Simulation summary

Within r2SCAN+rVV10, a top Co atom (originally bonded to 5 F) on CoF₂(110) surface (1.25 nm² supercell) is found to have a Bader charge of the Co atom of 1.52 e and a length of the Co atom's shortest bond to the surface of 1.97 Å.
Within DFT (r2SCAN), the Co_In defect in indium gallium zinc oxide (ZnInGaO₄) in R3m is found to have a Bader charge of the Co atom (defect charge +1) of 1.70 e, a Bader charge of the Co atom (defect charge 0) of 1.51 e and a Bader charge of the Co atom (defect charge -1) of 1.38 e.
A top Co atom (originally bonded to 5 O) carrying 1 Me2amd (the surface has 1 H on its O atoms; Me2amd = N,N'-dimethylacetamidinate) on bare CoO(100) (1.42 nm² cell) was studied in r2SCAN+rVV10 (remark: a state may be metastable), where its Bader charge of the Co atom equals 1.29 e, its total Bader charge of the ligands equals -0.59 e, its outward displacement of the Co atom equals 0.14 Å, its length of the Co atom's shortest bond to the surface equals 2.11 Å and its number of the Co atom's remaining bonds to the surface equals 3.
Interstitial Co in stibnite Sb2S3 in Pnma was studied in r2SCAN+rVV10 (remark: this charge state isn't settled), where its Bader charge of the Co atom (defect charge +3) equals 0.70 e.
Within DFT (r2SCAN), the Coᵢ defect in C-type dysprosia is found to have a Bader charge of the Co atom (defect charge +4) of 1.50 e, a Bader charge of the Co atom (defect charge +3) of 1.27 e, a Bader charge of the Co atom (defect charge +2) of 1.14 e, a Bader charge of the Co atom (defect charge +1) of 0.68 e and a Bader charge of the Co atom (defect charge -1) of -0.24 e.
The Co_Ga defect in α-gallium(III) oxide was studied in DFT (r2SCAN) (remark: this charge state isn't settled), where its Bader charge of the Co atom (defect charge +3) equals 1.79 e.